Computed values

Task: estimate the DFT-r2SCAN result for Ti_Mg in periclase (magnesium oxide) (defect charge +1, spin magnetic moment 1 μ_B).
Answer: Ti–O interatomic distance (2 closest O neighbours) 2.02 Å, radial force constant k_r between Ti and each of its 2 nearest O neighbours 4.4 eV/Å², d(Ti–O) for the 3rd–6th nearest O atoms 2.09 Å and radial force constant per pair for the 3rd to 6th shortest Ti–O distances 4.5 eV/Å²